P3121 GeO2(10-10) on Fd-3m Si(110); r2SCAN+rVV10 with HSE06 band edges; valence-band edge of GeO2 above that of Si: -3.70 eV; conduction-band edge of GeO2 above that of Si: 0.62 eV
film of GaAs(111)B on InP(111)A, lattice match 3; r2SCAN+rVV10 with HSE06 band edges (remark: not checked against measurements); valence-band edge of GaAs above that of InP: 0.44 eV; conduction-band edge of GaAs above that of InP: 0.36 eV [experimental value: the interface of InP with GaAs: conduction band offset = 0.43 eV (in size)]
Pd(111) on top of Si2N2O(110) (sinoite structure); r2SCAN+rVV10 (remark: this method failed its lab check); reversible work per unit area to separate the interface into two free surfaces: 1.95 J/m²; adhesion energy W_ad (capped at twice the metal's surface energy): 1.95 J/m²; contact angle: 88 °
AuSn4(001)/RbBr(100) stack; r2SCAN+rVV10; smallest cross-interface atomic separation: 3.43 Å; interface dipole: 0.70 eV